First-principles data

| formula | symmetry | theory | V/N [Å³/atom] |
|---|---|---|---|
| TaMnCo2As2 | P-4m2 | PBE | 15.1 |
| Li2CdGeSe4 | Pmn21 | r²SCAN | 24.8 |
| CsMn2CuSb2 | I4mm | r2SCAN+rVV10 | 26.1 |
| K3Cu2O4 | Cmcm | r²SCAN | 16.4 |
| K2ZnPdF6 | P4/mmm | r²SCAN | 14.4 |
| SrCaAg | Cmcm | r²SCAN | 36.6 |
| LiNi5O5F | P4/mmm | r2SCAN+U | 9.1 |
| PbHgF8 | C2/m | r²SCAN | 14.8 |